Relaxed structures from a DFT study of gaseous Mn(SiH3)(CO)5; name: pentacarbonyl(silyl)manganese

They can include metastable forms and fragments. An ion may have rearranged or come apart. Learned potentials proposed many of the starting structures.

The neutral form of Mn(SiH3)(CO)5 (5 C, 3 H, 1 Mn, 5 O and 1 Si atoms, singlet), relaxed in ωB97X-D3(BJ):
15
pbc="F F F"
Mn 0.21 0.529 0.065
Si -0.684 -1.671 -0.211
H 0.39 -2.697 -0.351
H -1.519 -2.102 0.946
H -1.544 -1.802 -1.422
C 1.39 -0.021 -1.248
O 2.099 -0.391 -2.06
C 0.939 2.201 0.284
O 1.395 3.238 0.421
C -1.121 0.74 1.332
O -1.952 0.84 2.105
C 1.259 -0.308 1.336
O 1.885 -0.859 2.113
C -0.996 1.017 -1.25
O -1.75 1.286 -2.061

The cation of Mn(SiH3)(CO)5 (5 C, 3 H, 1 Mn, 5 O and 1 Si atoms, charge +1, doublet), relaxed in ωB97X-D3(BJ):
15
pbc="F F F"
Mn -0.175 0.214 -0.606
Si 0.597 -0.67 1.768
H 0.676 0.505 2.662
H -0.416 -1.649 2.213
H 1.921 -1.298 1.573
C -0.94 0.967 -2.298
O -1.369 1.39 -3.246
C 1.535 -0.614 -1.057
O 2.518 -1.084 -1.344
C 0.75 1.824 -0.157
O 1.305 2.759 0.146
C -1.025 -1.483 -0.826
O -1.517 -2.495 -0.918
C -1.525 0.676 0.676
O -2.333 0.958 1.413

The anion of Mn(SiH3)(CO)5 (5 C, 3 H, 1 Mn, 5 O and 1 Si atoms, charge -1, doublet), relaxed in ωB97X-D3(BJ):
15
pbc="F F F"
Mn 0.267 0.48 -0.093
Si -0.712 -1.644 -0.318
H 0.208 -2.807 -0.062
H -1.877 -1.92 0.593
H -1.264 -1.96 -1.681
C 1.472 0.015 -1.33
O 2.261 -0.294 -2.12
C 0.909 2.141 0.215
O 1.349 3.196 0.391
C -1.314 0.921 1.581
O -1.142 1.005 2.726
C 1.11 -0.346 1.282
O 1.633 -0.893 2.155
C -1.037 0.929 -1.288
O -1.865 1.179 -2.051
